DFT results

Ge5Te6 in R-3m; r²SCAN; energy below which phonons contribute half of the electrical resistivity at 77 K: 8.2 meV
HoRuSi in Pnma; r²SCAN; energy below which phonons contribute half of the electrical resistivity at 77 K: 13 meV
LaMg4Ga3 in P4/mmm; r²SCAN; energy below which phonons contribute half of the electrical resistivity at 77 K: 12 meV
BaNi2Si2 in Cmcm; r²SCAN; energy below which phonons contribute half of the electrical resistivity at 77 K: 14 meV